Simulation summary

reaction Ni(iPr-dad)2(g) + 4 SiH2Cl2(g) → NiSi2(s) + 4 CH3C(CH2)NH2(g) + 2 SiCl2(g) + 2 C2H4(g) + 4 HCl(g), iPr-dad: 1,4-diisopropyl-1,4-diazabutadiene
functional: ωB97M-V with measured sublimation enthalpies and rev-vdW-DF2's formation energy of the solid
remark: this method missed its lab check
reaction enthalpy at 298 K: 5.83 eV